How well do first-principles methods describe beta-YF3-type LuF3?

Formation energy. Calculations give -4.452 eV/atom with r2SCAN+rVV10, -4.371 eV/atom with r2SCAN+D4 and -4.392 eV/atom with DFT (r2SCAN). In the lab it is -1680 kJ/mol, or -4.353 eV/atom (formation enthalpy), -1701 kJ/mol, or -4.407 eV/atom (formation enthalpy, orthorhombic) and -1681.1 kJ/mol, or -4.3559 eV/atom (formation enthalpy, orthorhombic, 298 K).

Density. Calculations give 8.54 g/cm³ with r2SCAN+rVV10, 8.04 g/cm³ with r2SCAN+D4 and 8.31 g/cm³ with DFT (r2SCAN). Experiment gives 8.44 g/cm³, 8.3 g/cm³ and 8.29 g/cm³ (293 K).